Simulation summary

1. LuInSe2 [R-3m, rhombohedral], (0001) face: r2SCAN+rVV10 surface energy 0.23 J/m2
2. AcIr2Si2 [P21/c, monoclinic], (013) face: DFT-r2SCAN surface energy 1.52 J/m2
3. GeNCl [R3m, rhombohedral], (0001) face: r2SCAN+rVV10 (remark: may be polar) surface energy 0.18 J/m2
4. Zn4AsS2Cl [I-4], (103) surface: DFT-r2SCAN surface energy 0.51 J/m2
5. Sc4Se3SCl4 [Pm, monoclinic], (10-1) face: r2SCAN+D4 surface energy 0.30 J/m2
6. neodymium aluminate [Cmcm, orthorhombic], (100) face: DFT-r2SCAN surface energy 1.06 J/m2
7. SrSc6Hf7N14 [R-3], (3-1-24) surface: DFT-r2SCAN surface energy 1.38 J/m2
8. BaAuSb [F-43m, cubic], (210) face: DFT-r2SCAN (remark: perhaps lowered by a distortion) surface energy 0.21 J/m2
9. Li3Ta8Os3Ir5Sn5Ge3 [Pmm2, orthorhombic], (118) face: DFT-r2SCAN (remark: may be polar) surface energy 2.24 J/m2
10. LaAuSn [F-43m, cubic], (331) face: DFT-r2SCAN (remark: may be polar) surface energy 1.15 J/m2
11. Bi4Ti3O12 [I-43d], (110) surface: DFT-r2SCAN surface energy 0.75 J/m2
12. Lu2Mg2Ga2HfGeO12 [Ibca, orthorhombic], (101) face: DFT-r2SCAN surface energy 1.61 J/m2
13. Dy10TiSi9O34 [Cm], (010) surface: DFT-r2SCAN surface energy 1.41 J/m2
14. LiSbO3 [Pnna], (101) surface: DFT-r2SCAN surface energy 1.36 J/m2
15. Cu6InGe [P4/mmm, tetragonal], (113) face: DFT-r2SCAN surface energy 1.07 J/m2
16. Ho3Cu3AlSi2 [Amm2, orthorhombic], (011) face: DFT-r2SCAN surface energy 1.61 J/m2
17. SrPd7ClF15 [R3], (01-12) surface: DFT-r2SCAN (remark: may be polar) surface energy 0.63 J/m2
18. SO2F2 [Fmm2], (101) surface: r2SCAN+rVV10 surface energy 0.15 J/m2
19. In2SbTe [P4/mmm, tetragonal], (210) face: r2SCAN+rVV10 surface energy 0.53 J/m2
20. ZnBe3Se4 [Pmn21], (120) surface: DFT-r2SCAN surface energy 0.47 J/m2
21. Ag8NbP7N16 [C2, monoclinic], (001) face: DFT-r2SCAN surface energy 1.59 J/m2
22. ordered MgIn0.2Al1.8Te4 [P1, triclinic], (3-11) face: r2SCAN+rVV10 surface energy 0.57 J/m2
23. Hf6N [Pmma], (100) surface: DFT-r2SCAN surface energy 2.08 J/m2
24. nisbite (nickel diantimonide), (211) face, non-spin-polarized: DFT-r2SCAN surface energy 0.78 J/m2
25. ordered Hf0.5Zr1.5N [P-3m1, trigonal], (20-21) face: DFT-r2SCAN surface energy 1.62 J/m2
26. LaPtN [P42/mmc], (103) surface: DFT-r2SCAN (remark: perhaps lowered by a distortion) surface energy 0.95 J/m2
27. Ga2Al5IrO12 [P-1, triclinic], (01-1) face: DFT-r2SCAN surface energy 1.53 J/m2
28. KSrCaNF2 [P21/m, monoclinic], (11-2) face: DFT-r2SCAN surface energy 0.46 J/m2
29. TiO2 [C2/m], (001) surface: DFT-r2SCAN surface energy 0.91 J/m2 [measured: TiO2 (rutile, P42/mnm): mean surface energy 2.2 J/m² (surface enthalpy)]
30. LiZr2N3 [R3m], (11-20) surface: DFT-r2SCAN surface energy 2.14 J/m2
31. La4PdGa12 [Im-3m, cubic], (100) face: DFT-r2SCAN surface energy 0.94 J/m2
32. YPtAu2 [Pmmn], (001) surface: DFT-r2SCAN surface energy 1.04 J/m2